DFT results

| crystal | space group | system | functional | quadrupole coupling eQVzz/h of ²⁷Al [MHz] | net spin on the atom (in its Voronoi cell) [electrons] |
|---|---|---|---|---|---|
| alpha-Al$_{2}$O$_{3}$ | - | W interstitial defect, charge +2, spin 1, about S6 symmetry, nucleus: Al with 6 O at 1.81 to 2.00 Å, 2.89 Å from the atom with the most spin, mean of 6 alike | r²SCAN on HSE06 geometries | -2.66 | 0.005 |
| wurtzite AlN | #186 | H interstitial defect next to a Hf-on-Al substitution, charge -1, spin 1/2, about C1 symmetry, nucleus: Al with 4 N at 1.88 to 1.95 Å, 3.01 Å from the atom with the most spin | r²SCAN on HSE06 geometries | -2.44 | 0.137 |